CuInSeS (space group Cc), P1 order with 67% unlike pairs; r2SCAN; energy relative to the Cc order -0.008 meV/atom
Ta₃WAs₄ (space group No. 2); LDA (remark: doubtful: it includes the strain energy of another functional's geometry); energy relative to the Cc order 3.087 meV/atom
Mg3S2Se (space group Imm2); PBEsol; energy relative to the Cc order 0.238 meV/atom
AlGaSSe₂ (space group No. 8), Cm order with 57% unlike pairs; HSE06; energy relative to the Cc order -0.735 meV/atom